Within r2SCAN, ZrGeO4 (zirconium orthogermanate) [Cmmm] is found to have an electron effective mass of 0.39 m0. YLa3O6 [R-3] was studied in r2SCAN, where its electron effective mass equals 0.62 m0. S (elemental sulfur) [P2_1/c] (-3.6% uniaxial strain along [001], other dimensions held) was studied in rev-vdW-DF2, where its electron effective mass equals 0.72 m0. Within r2SCAN, ordered Sn0.75Ge0.25O2 [Pmmm] (+1% biaxial strain in the (010) plane) is found to have an electron effective mass of 0.20 m0. scheelite-type calcium molybdenum oxide [I4_1/a] was studied in HSE06, where its electron effective mass equals 2.60 m0. Within r2SCAN, Cd4MnS4Se [I-4] (spins ferromagnetic) is found to have an electron effective mass of 0.13 m0. Within rVV10, C8H12S4 [P-1] (remark: doubtful) is found to have an electron effective mass of 2.51 m0. Within PBEsol, UH2O4 [Cmce] (+3% biaxial strain in the (100) plane) (remark: doubtful) is found to have an electron effective mass of 4.08 m0. SrNiO3 (strontium nickelate) [P6_3mc] (-0.75% biaxial strain in the (11-20) plane) was studied in r2SCAN (remark: doubtful), where its electron effective mass equals 1.48 m0. LiH3NBr [P21] (on the lattice of LiH3NI) was studied in rev-vdW-DF2, where its electron effective mass equals 0.47 m0. Within SOGGA, InB3N4 [Cm] is found to have an electron effective mass of 0.34 m0. zinc-blende Si0.5Ge0.5 was studied in OFR2, where its electron effective mass equals 0.27 m0. ordered Sn0.5Ge0.5Sc2Te4 [R3m] was studied in LDA (remark: doubtful), where its electron effective mass equals 1.09 m0. Within optB88-vdW, AgAlS2 (silver aluminum disulfide) [Pna2_1] (-1.5% uniaxial strain along [001]) is found to have an electron effective mass of 0.23 m0. Within MN12-L, AlN [Fm-3m] (-0.75% uniaxial strain along [001]) is found to have an electron effective mass of 0.35 m0. FeBi2F8 [C2/m] was studied in r2SCAN+rVV10, where its electron effective mass equals 1.22 m0.